DFT results

formula & symmetry & case & functional & remark & result \\
\hline
BaSr2Lu2O6 & I4/mmm & on the lattice of BaSr2Sc2O6 & DFT-HSE06 & - & calculated smallest direct gap 4.003 eV \\
In4LiY5 & P4/mmm, tetragonal & - & DFT-r2SCAN & - & volumetric mass density 5.762 g/cm3; mean distance to the closest neighbouring atom 3.234 Å; length of lattice vector a 3.645 Å; unit cell dimension c 19.75 Å; mean Li-site bond distance (CN = 8) 3.196 Å \\
Zr2HfS3Se3 & R3, rhombohedral & uniaxial strain ε = -1.5% along [11-20] & r²SCAN+D3(BJ) & doubtful & effective mass of electrons 0.56 m_e \\
ZnPbMg2Te4 & Pm, monoclinic & uniaxial strain ε = +1% along [100] & GW (G0W0@PBEsol) & - & onset of the high-absorption region (α ≥ 10/μm) 2.549 eV; reflectance (589 nm) 26.99 %; index of refraction n for 589 nm light 3.163; k at 589 nm 0.008; index of refraction n for 193 nm light 1.718; k at 193 nm 2.154 \\
SnTiPb2O6 & Pmm2, orthorhombic & - & MACE-MPA-0+D3(BJ) (machine-learned potential) & - & formation enthalpy -2.07 eV per atom \\
W4BC & P2/c, monoclinic & - & r²SCAN-L & doubtful: it includes the strain energy of another functional's geometry & formation enthalpy -0.06 eV per atom \\
VS2 (vanadium(IV) sulfide) & P6_3mc, hexagonal & - & r²SCAN+D3(BJ) & - & length of lattice vector a 3.172 Å; unit cell dimension c 11.72 Å; volumetric mass density 3.740 g/cm3; mean distance to the closest neighbouring atom 2.335 Å \\
C2H6N10O2 & P-1, triclinic & under 6 GPa pressure & GLLB-SC & - & calculated bandgap energy 4.37 eV \\
LaKSb & Imm2, orthorhombic & under 6 GPa pressure & PET-MAD-S 1.6 (machine-learned potential) & - & atomic volume 30.8 Å^3/atom \\
Co2FeGe & P4/mmm, tetragonal & ε_biax = +1.6% in the (001) plane & MACE-MPA-0 (machine-learned potential) & - & atomic volume 11.8 Å^3/atom \\
kesterite SnCdAg2Se4 & - & - & PET-OMat-S (machine-learned potential) & - & atomic volume 29.0 Å^3/atom \\
Ni2Co3Mn3 & Immm, orthorhombic & ε_biax = +2% in the (100) plane & DFT-PBEsol & - & density of states within about 0.2 eV of the Fermi energy 1.122 states/eV per atom; spin polarization near the Fermi level 27.25 %; largest atomic spin magnetic moment 2.736 μ_B; E(ε) − E(0) 3.066 meV atom⁻¹; direction-averaged in-plane stress σip (positive for tension) 2.337 GPa \\